Task: estimate the DFT (PBEsol) result for ordered Sc0.75Ga0.25N (space group C2/m).
Answer: density 5.028 g/cm³, mean distance to the nearest neighbour 2.185 Å, lattice constant a 10.29 Å, lattice constant b 3.121 Å, lattice constant c 5.427 Å and β of the conventional cell 99.02 °

Q: What does DFT (PBEsol) give for PbSb (space group P6/mmm)?
A: The density of states within about 0.2 eV of the Fermi level is 0.562 states/eV per atom and the mean Fermi velocity is 13.09 10⁵ m/s.

Task: estimate the GFN1-xTB (tight binding) result for CuAu-ordered GaP0.5As0.5 (space group P-4m2).
Answer: volume 23.2 Å³/atom

Q: What does MACE-MPA-0 (machine-learned potential) give for DyPtBi (space group F-43m)?
A: The bulk modulus is 93 GPa.